r²SCAN gives the (100) face of tetragonal Y3Al2 intermetallic (P42/mnm, #136) (16.5 Å thick) (remark: doubtful: it includes the strain energy of another functional's geometry) a surface formation energy of 1.29 J/m2.
PET-MAD-S 1.6 (machine-learned potential) predicts that the (11-20) face of hexagonal Li2Pt intermetallic (P6/mmm, #191) (12.5 Å thick) has a surface formation energy of 0.92 J/m2.
MACE-MPA-0 (machine-learned potential) gives the (0001) face of corundum-type gallium oxide (4.5 Å thick) a surface formation energy of 1.11 J/m2.
PET-OMat-S (machine-learned potential) gives the (100) face of tetragonal ZrCuInBi intermetallic (P4/nmm, #129) (6.3 Å thick) a surface formation energy of 0.81 J/m2.
PBEsol predicts that the (0001) face of hexagonal cerium(III) oxide (5.9 Å thick) has a surface formation energy of 0.81 J/m2.
r²SCAN predicts that the (11-20) face of rhombohedral potassium yttrium sulfide KYS2 (R-3m, #166) (8.1 Å thick) has a surface formation energy of 0.74 J/m2.
PBE gives the (10-10) face of NiAs-type chromium monotelluride (3.6 Å thick) a surface formation energy of 0.37 J/m2.
PBEsol gives the (11-20) face of rhombohedral KO3Br (R3m, #160) (11.8 Å thick) a surface formation energy of 0.16 J/m2.